amorphous InGaZnO4 (cooled at 270 K/ps), Zn atom (bonded to 4 O at 1.90 to 2.01 Å) (the lower in coupling of 2 such), defect-free, quenched sample 5 by r2SCAN meta-GGA (remark: such values missed their lab check; a learned potential made the glass) -> quadrupole coupling C_Q of ⁶⁷Zn -17.7 MHz, field-gradient asymmetry η 0.49